DFT-r2SCAN run on MnIr₄ (space group No. 14) finished: maximum local magnetic moment = 3.57 Bohr magnetons, μ_0M_s = 0.00 T, abs((N_↑ − N_↓)/(N_↑ + N_↓)) at E_F = 0.00 %, energy by which FM order is favored over the best competing order = -81 meV per magnetic atom
DFT-r2SCAN run on CaMoB₄ (space group No. 55) (remark: the magnetic order is undecided) finished: maximum local magnetic moment = 0.25 Bohr magnetons, μ_0M_s = 0.00 T, abs((N_↑ − N_↓)/(N_↑ + N_↓)) at E_F = 0.00 %, energy by which FM order is favored over the best competing order = -4 meV per magnetic atom
DFT-r2SCAN run on MnTi₃O₇ (space group No. 2) finished: maximum local magnetic moment = 3.89 Bohr magnetons, μ_0M_s = 0.00 T, energy by which FM order is favored over the best competing order = -11 meV per magnetic atom
DFT-r2SCAN run on La7Au3 (space group P63mc) (remark: the magnetic order is undecided) finished: maximum local magnetic moment = 0.08 Bohr magnetons, μ_0M_s = 0.02 T, abs((N_↑ − N_↓)/(N_↑ + N_↓)) at E_F = 9 %, energy by which FM order is favored over the best competing order = 4 meV per magnetic atom
DFT-r2SCAN run on Mn₂Fe₅AuN₇ (space group No. 160) finished: maximum local magnetic moment = 3.14 Bohr magnetons, μ_0M_s = 0.00 T, abs((N_↑ − N_↓)/(N_↑ + N_↓)) at E_F = 0.00 %, energy by which FM order is favored over the best competing order = -455 meV per magnetic atom
DFT-r2SCAN run on Co₄GeP₃ (space group No. 11) (remark: the magnetic order is undecided) finished: maximum local magnetic moment = 0.24 Bohr magnetons, μ_0M_s = 0.06 T, abs((N_↑ − N_↓)/(N_↑ + N_↓)) at E_F = 47 %, energy by which FM order is favored over the best competing order = 0.0 meV per magnetic atom
r²SCAN+rVV10 run on CuNbF₈ (space group No. 14) finished: maximum local magnetic moment = 1.20 Bohr magnetons, μ_0M_s = 0.00 T, energy by which FM order is favored over the best competing order = -41 meV per magnetic atom
DFT-r2SCAN run on Sr₂CoRuO₆ (space group No. 127) finished: maximum local magnetic moment = 2.42 Bohr magnetons, μ_0M_s = 0.59 T, abs((N_↑ − N_↓)/(N_↑ + N_↓)) at E_F = 51 %, energy by which FM order is favored over the best competing order = 17 meV per magnetic atom
DFT-r2SCAN run on Co₈Ge₇B (space group No. 6) finished: maximum local magnetic moment = 0.93 Bohr magnetons, μ_0M_s = 0.00 T, abs((N_↑ − N_↓)/(N_↑ + N_↓)) at E_F = 0.00 %, energy by which FM order is favored over the best competing order = -13 meV per magnetic atom
DFT-r2SCAN run on Co₃BeGe₂ (space group No. 38) finished: maximum local magnetic moment = 1.22 Bohr magnetons, μ_0M_s = 0.00 T, abs((N_↑ − N_↓)/(N_↑ + N_↓)) at E_F = 0.00 %, energy by which FM order is favored over the best competing order = -11 meV per magnetic atom
DFT-HSE06 run on CaMn(BO₃)₂ (space group No. 148) (remark: the magnetic order is undecided) finished: maximum local magnetic moment = 2.63 Bohr magnetons, μ_0M_s = 0.00 T, energy by which FM order is favored over the best competing order = 0.0 meV per magnetic atom
DFT-r2SCAN run on NaLi₂Ni₂O₄ (space group No. 12) (remark: the magnetic order is undecided) finished: maximum local magnetic moment = 0.40 Bohr magnetons, μ_0M_s = 0.13 T, abs((N_↑ − N_↓)/(N_↑ + N_↓)) at E_F = 100 %, energy by which FM order is favored over the best competing order = 0.0 meV per magnetic atom
DFT-r2SCAN run on Mn₆C₃Sb₂ (space group No. 84) finished: maximum local magnetic moment = 3.01 Bohr magnetons, μ_0M_s = 1.23 T, abs((N_↑ − N_↓)/(N_↑ + N_↓)) at E_F = 27 %, energy by which FM order is favored over the best competing order = 33 meV per magnetic atom
DFT-r2SCAN run on Mg₂Ti₅ReN₈ (space group No. 71) (remark: the magnetic order is undecided) finished: maximum local magnetic moment = 0.25 Bohr magnetons, μ_0M_s = 0.00 T, abs((N_↑ − N_↓)/(N_↑ + N_↓)) at E_F = 0.00 %, energy by which FM order is favored over the best competing order = -2 meV per magnetic atom
DFT-PBEsol run on Nb₁₅MnC₁₆ (space group No. 229) finished: maximum local magnetic moment = 2.27 Bohr magnetons, μ_0M_s = 0.00 T, abs((N_↑ − N_↓)/(N_↑ + N_↓)) at E_F = 0.00 %, energy by which FM order is favored over the best competing order = -34 meV per magnetic atom
r²SCAN+rVV10 run on CsV9Sn7Sb4 (space group P6/mmm) finished: maximum local magnetic moment = 1.59 Bohr magnetons, μ_0M_s = 0.02 T, abs((N_↑ − N_↓)/(N_↑ + N_↓)) at E_F = 2 %, energy by which FM order is favored over the best competing order = -32.7 meV per magnetic atom
r²SCAN+U run on TiVSbO6 (space group P-421m) (remark: the magnetic order is undecided) finished: maximum local magnetic moment = 1.52 Bohr magnetons, μ_0M_s = 0.00 T, energy by which FM order is favored over the best competing order = -1 meV per magnetic atom
DFT-r2SCAN run on Yb₄ZrN₄ (space group No. 10) (remark: the magnetic order is undecided) finished: maximum local magnetic moment = 0.60 Bohr magnetons, μ_0M_s = 0.00 T, abs((N_↑ − N_↓)/(N_↑ + N_↓)) at E_F = 0.00 %, energy by which FM order is favored over the best competing order = -2 meV per magnetic atom
DFT-r2SCAN run on Fe₄GaGe (space group No. 189) finished: maximum local magnetic moment = 2.53 Bohr magnetons, μ_0M_s = 1.16 T, abs((N_↑ − N_↓)/(N_↑ + N_↓)) at E_F = 17 %, energy by which FM order is favored over the best competing order = 9.1 meV per magnetic atom
r²SCAN+U run on monoclinic WO2 (space group P21/c) finished: maximum local magnetic moment = 0.64 Bohr magnetons, μ_0M_s = 0.00 T, energy by which FM order is favored over the best competing order = -169 meV per magnetic atom
DFT-r2SCAN run on Sc₂ZrGa (space group No. 164) (remark: the magnetic order is undecided) finished: maximum local magnetic moment = 0.44 Bohr magnetons, μ_0M_s = 0.12 T, abs((N_↑ − N_↓)/(N_↑ + N_↓)) at E_F = 53 %, energy by which FM order is favored over the best competing order = 0.0 meV per magnetic atom
DFT-r2SCAN run on Ba₈V₁₅ReO₄₀(SeO₃)₈ (space group No. 6) (remark: the magnetic order is undecided) finished: maximum local magnetic moment = 0.32 Bohr magnetons, μ_0M_s = 0.02 T, abs((N_↑ − N_↓)/(N_↑ + N_↓)) at E_F = 70 %
DFT-r2SCAN run on LaCu3Ti4O12 (space group Im-3) (remark: the magnetic order is undecided) finished: maximum local magnetic moment = 0.50 Bohr magnetons, μ_0M_s = 0.11 T, abs((N_↑ − N_↓)/(N_↑ + N_↓)) at E_F = 100 %, energy by which FM order is favored over the best competing order = 2 meV per magnetic atom
DFT-r2SCAN run on Ni4In2RhRuO12 (space group R3) finished: maximum local magnetic moment = 1.43 Bohr magnetons, μ_0M_s = 0.17 T, abs((N_↑ − N_↓)/(N_↑ + N_↓)) at E_F = 100 %
DFT-r2SCAN run on V4CoNi3Cu4 (space group P2/m) finished: maximum local magnetic moment = 1.14 Bohr magnetons, energy by which FM order is favored over the best competing order = -39.5 meV per magnetic atom
DFT-r2SCAN run on Cr₅Al₈ (space group No. 87) finished: maximum local magnetic moment = 3.04 Bohr magnetons, μ_0M_s = 0.00 T, abs((N_↑ − N_↓)/(N_↑ + N_↓)) at E_F = 0.00 %
DFT-r2SCAN run on Ag₃Ta₄O₁₂ (space group No. 204) (remark: the magnetic order is undecided) finished: maximum local magnetic moment = 0.18 Bohr magnetons, μ_0M_s = 0.05 T, abs((N_↑ − N_↓)/(N_↑ + N_↓)) at E_F = 100 %, energy by which FM order is favored over the best competing order = 2 meV per magnetic atom
DFT-r2SCAN run on Ca₁₅Ti₁₅Ru₂O₄₈ (space group No. 1) finished: maximum local magnetic moment = 2.68 Bohr magnetons, μ_0M_s = 0.00 T, energy by which FM order is favored over the best competing order = -2 meV per magnetic atom
DFT-r2SCAN run on molybdenum dioxide (MoO₂) (space group No. 62) finished: maximum local magnetic moment = 0.43 Bohr magnetons, μ_0M_s = 0.00 T, energy by which FM order is favored over the best competing order = -16 meV per magnetic atom
r²SCAN+rVV10 run on Pd₄Pt₂Au₃Bi (space group No. 99) (remark: the magnetic order is undecided) finished: maximum local magnetic moment = 0.25 Bohr magnetons, μ_0M_s = 0.03 T, abs((N_↑ − N_↓)/(N_↑ + N_↓)) at E_F = 22 %, energy by which FM order is favored over the best competing order = 0.0 meV per magnetic atom
r²SCAN+rVV10 run on chromium diselenide (CrSe₂) (space group No. 227) finished: maximum local magnetic moment = 2.67 Bohr magnetons, μ_0M_s = 0.44 T, abs((N_↑ − N_↓)/(N_↑ + N_↓)) at E_F = 58 %, energy by which FM order is favored over the best competing order = 31 meV per magnetic atom
r²SCAN+rVV10 run on In₂CrTe₄ (space group No. 164) (remark: the magnetic order is undecided) finished: maximum local magnetic moment = 3.73 Bohr magnetons, μ_0M_s = 0.20 T, abs((N_↑ − N_↓)/(N_↑ + N_↓)) at E_F = 67 %, energy by which FM order is favored over the best competing order = 0.0 meV per magnetic atom